When a surface O atom (bonded to H and Si, and to Al of the adsorbate; 3.4 Å below the adsorbate-free surface's top heavy atom) beside intact adsorbed AlMe2Cl on α-cristobalite SiO2(101) slab terminated by 2.4 Me3SiO and 2.4 OH groups per nm² of surface (areal coverage of 0.61 per square nanometer) is calculated with PBEsol ΔSCF on r2SCAN+rVV10 geometries (remark: its lab check passed, but had no case like this; one of several forms of this termination), the EB(O 1s) (adsorbate-free surface E_vac = 0, calibrated to one experimental line) is 539.03 eV and the O 1s CLS relative to the substrate component is 1.81 eV.
We ran r2SCAN ΔSCF on r2SCAN+rVV10 geometries on an O atom (in C9H21HfO3; bonded to C and Hf, and to Hf of the surface; one of 2 alike) of the adsorbed product of the step O-H* + Hf(OiPr)4 → O-Hf(OiPr)3* + iPrOH on OH-terminated m-HfO2(-111) (terminal OH: 2.3 nm⁻², bridging OH: 2.3 nm⁻²) (areal coverage of 0.76 per square nanometer) (remark: its lab check passed, but had no case like this; the product may have lower forms) and found that its EB(O 1s) (adsorbate-free surface E_vac = 0, calibrated to one experimental line) is 536.61 eV, its O 1s CLS relative to the substrate component is 1.40 eV, its initial-state contribution to the substrate-referenced oxygen 1s binding-energy shift is 0.81 eV and its core-hole screening contribution to the O 1s BE shift relative to the substrate signal is 0.59 eV.
We ran r2SCAN ΔSCF on r2SCAN+rVV10 geometries on a surface O atom (bonded to 3 Al, and to Si of the adsorbate; 0.1 Å below the adsorbate-free surface's top heavy atom; one of 3 alike) beside reacted SiH2 (split into Si (on O) and 2 × H (on Al)) on Al2O3(0001) (α phase, clean surface) (areal coverage of 0.73 per square nanometer) (remark: its lab check passed, but had no case like this; other products may be lower) and found that its EB(O 1s) (adsorbate-free surface E_vac = 0, calibrated to one experimental line) is 536.25 eV, its O 1s CLS relative to the substrate component is 0.91 eV, its initial-state contribution to the substrate-referenced oxygen 1s binding-energy shift is 0.90 eV and its core-hole screening contribution to the O 1s BE shift relative to the substrate signal is 0.01 eV.